Computed values

Calculations on Sr2BiAuO6 in C2/m with DFT-r2SCAN yield an effective hole mass parallel to b of 1.8 m₀ and a c-axis hole effective mass of 3.2 m₀. With r²SCAN+U, we obtain for FeSc2SnO6 in P1 a mh* at 6° from [110] of 20 m₀. With r²SCAN+rVV10, we obtain for NaHg2OsO4 in I-4m2 a hole effective mass in the ab plane of 12 m₀. With DFT-r2SCAN, we obtain for Na2U2O7 in C2/m a hole effective mass at 9° from the a* axis of 2.6 m₀, an effective hole mass parallel to b of 4.8 m₀ and a hole mass 9° off the c-axis of 6.0 m₀.